Within ωB97M-V//r2SCAN+rVV10, 2,2,6,6-tetramethyl-3,5-heptanedione (enol) adsorbed on Si(100)-(2×1), with one Cl on each dimer atom (undissociated, 0.42 molecules/nm²) (remark: not checked against measurements) is found to have an adsorption energy E_ads (negative = exothermic) of -0.62 eV. Within r2SCAN, an In atom (bonded to 4 O; to 6 O without the defect; 2.68 Å from the defect) at an O vacancy (charge +2; the missing O was bonded to 2 In and 1 Ga; nearest metals In at 2.2 Å, Ga at 2.7 Å, Zn at 2.7 Å, In at 2.7 Å and Zn at 3.0 Å) in amorphous InGaZnO_x (In/Ga/Zn molar ratio 2/1/1) (remark: such values missed their lab check, which had only other elements; a learned potential made the glass) is found to have a ¹¹⁵In nuclear quadrupole coupling constant (C_Q) of 265 MHz and an EFG tensor asymmetry of 0.70. Within detailed balance with unit sticking on r2SCAN+rVV10//rev-vdW-DF2, N2O adsorbed on Ru(0001) (remark: the same calculation in rev-vdW-DF2 missed its lab check on binding energies; some starts fell apart, so it may be short-lived) is found to have a log10(k_des/s⁻¹) at 200 °C of 1.0, a log10(k_des/s⁻¹) at 300 °C of 3.7 and a log10(k_des/s⁻¹) at 400 °C of 5.6. Within rev-vdW-DF2//r2SCAN+rVV10, the reaction Zn* + 2 iPrOH(g) → Zn vacancy holding 2 H + Zn(OiPr)2(g) at a top Zn atom (originally bonded to 3 O) on bare wurtzite ZnO(10-10) (1.34 nm² cell) (remark: r2SCAN+rVV10 missed its lab check on which materials etch) is found to have a ΔE_rxn per atom removed (overall reaction) of 0.57 eV. Within r2SCAN+rVV10, a RhAl/Hf₀.₅Zr₀.₅O₂/RhAl capacitor (polar Pca2_1 (001) film, (110) electrodes, short-circuited) (8 cation planes thick, ordered alloy, CsCl-type RhAl strained to fit the film, abrupt single-domain model, polarization counted from cubic fluorite, polarized from bottom to top, with one O moved from the film's outermost layer into the electrode at the top interface, one per 79 Å², neutral cell, planes counted from the interface that the polarization points away from) (remark: not checked against measurements; an electrode reconstructed; the defect is spread over several sites) is found to have a N(E_F) in cation plane 7 of 0.0056 per eV per cation and a N(E_F) in cation plane 8 of 0.089 per eV per cation. Within PBEsol on r2SCAN geometries, an interstitial metal impurity, La, in hydrogenated amorphous Si with 10 at.% H (q = +1 e, Fermi level in mid-gap, arithmetic mean over the global-minimum sites of the cells) (remark: not checked against measurements; a learned potential made the glass; the glass settled further in some cells) is found to have a solution energy referenced to bulk La of -1.99 eV and a solution energy with a gas-phase La atom as reference of -6.74 eV. Within LAK on r2SCAN geometries, an O atom (bonded to 2 In and 1 Ga; 2.71 Å from the defect) at an O vacancy holding two H (charge +2; as one H on metal and a hydroxyl; the missing O was bonded to 2 In and 1 Ga; nearest metals Ga at 1.7 Å, In at 2.0 Å, In at 2.4 Å, Ga at 3.3 Å and Zn at 3.8 Å) in a-InGaZnO₄ (low density, 4.75 g/cc) (remark: such values missed their lab check; a learned potential made the glass) is found to have a nuclear quadrupole coupling constant C_Q of ¹⁷O of 4.70 MHz. Within RPBE + Boltzmann transport, L12 ZrIr₃ (remark: the same calculation in r2SCAN missed its lab check) is found to have an electron mean free path λ at 295 K, from the ρλ product and the phonon-limited resistivity of 7.48 nm and a current-weighted average mean free path of electrons at 295 K of 9.70 nm. Within binary-encounter-Bethe (BEB) theory on Hartree-Fock orbitals with an ωB97M-V threshold, gaseous SnCp (name: (cyclopentadienyl)tin) (remark: not checked against measurements) is found to have a Maxwell-averaged electron ionisation rate coefficient ⟨σv⟩ at T_e = 2 eV of 2.4e-15 m³/s, a Maxwell-averaged electron ionisation rate coefficient ⟨σv⟩ at T_e = 3 eV of 1e-14 m³/s, a Maxwell-averaged electron ionisation rate coefficient ⟨σv⟩ at T_e = 5 eV of 4.1e-14 m³/s and a Maxwell-averaged electron ionisation rate coefficient ⟨σv⟩ at T_e = 10 eV of 1.5e-13 m³/s. an adsorbate layer of CH₃C on Mo₅Si₃(110) with Si termination (A = 1.01 nm²) was studied in RPBE//rev-vdW-DF2 (remark: not checked against measurements), where its adlayer formation energy per adsorbate at 9.9/nm², with gaseous CH₄ and H₂ as reference states equals 3.04 eV. Within ωB97M-V//ωB97X-D3(BJ), the gas-phase dissociation Ti(OEt)⁺ → Ti⁺ + OEt (remark: not checked against measurements; unsure, as CCSD(T) disagrees; a structure keeps a stray imaginary mode) is found to have a ΔE_diss(0 K) of 4.39 eV. An ordered monolayer of the silanetriol C12H12O3Si (O-H* + R-Si(OH)3 → O-Si(OH)2R* + H2O, R = biphenyl-4-yl) on α-cristobalite SiO₂(101) with 4.9 Q³ silanols per nm² (2.45 molecules/nm², 1 per cell) was studied in optB88-vdW on rev-vdW-DF2 geometries (remark: not checked against measurements; the silanes aren't cross-linked), where its grafting energy per molecule from the vapour onto the ungrafted surface (favourable when negative) equals -1.73 eV.